{"compound": "PmPuO4", "space_group": "R-3m, No. 166", "method": "DFT-r2SCAN", "electron mass (in the ab plane) [m_e]": 4.4, "electron mass (along c) [m_e]": 10}
{"compound": "CuPdSbSe3", "space_group": "P2_12_12_1, No. 19", "method": "DFT-r2SCAN", "energy above hull [meV/atom]": 0.0, "cohesive energy [eV/atom]": 3.35, "density [g/cm³]": 6.38, "formation energy with spin-orbit coupling [eV/atom]": -0.327}
{"compound": "Rh5PtZn6", "space_group": "Cmmm, No. 65", "method": "DFT-r2SCAN", "resistivity times mean free path along worst axis [×10⁻¹⁶ Ω m²]": 9.82}
{"compound": "K3Na3MgCl8", "space_group": "R-3m, No. 166", "method": "r²SCAN+rVV10", "distance to the next valence band [eV]": 0.00}
{"compound": "TbPt2Sn", "space_group": "P6_3/mmc, No. 194", "method": "DFT-r2SCAN", "plasma frequency [eV]": 4.86, "rms Fermi velocity [×10⁵ m/s]": 6.50, "resistivity times mean free path [×10⁻¹⁶ Ω m²]": 14.3, "lowest plasma frequency [eV]": 3.49, "highest plasma frequency [eV]": 5.42, "resistivity times mean free path along best axis [×10⁻¹⁶ Ω m²]": 12.0}
{"compound": "VWCrRh9", "space_group": "R3m", "method": "DFT-r2SCAN", "volume [Å³ per atom]": 14}
{"compound": "Ca8PtAu2", "space_group": "C2/m", "method": "DFT-r2SCAN", "absorption of a small sphere in water (400 to 700 nm) [μm²/μm³]": 58, "absorption of a small sphere in water (700 to 1350 nm) [μm²/μm³]": 6.8}
{"compound": "CsNaCoI4", "space_group": "P2_1/m, No. 11", "method": "r²SCAN+U+rVV10", "net moment [μB per atom]": 0.0}
{"compound": "Sc13Mg2", "space_group": "P-1", "method": "DFT-r2SCAN", "net moment [μB per atom]": 0.5}
{"compound": "MgZrInGa", "space_group": "Pmmm, No. 47", "method": "DFT-r2SCAN", "volume [Å³ per atom]": 20}
{"compound": "Cr4Se3S3", "space_group": "R3, No. 146", "method": "DFT-r2SCAN", "energy above hull [meV/atom]": 11, "cohesive energy [eV/atom]": 3.97, "density [g/cm³]": 4.81}
{"compound": "RbLi(BH4)2", "space_group": "Cmc2_1, No. 36", "method": "DFT-r2SCAN", "hole mass (along c) [m_e]": 5.3, "hole mass (along a) [m_e]": 11, "hole mass (along b) [m_e]": 16}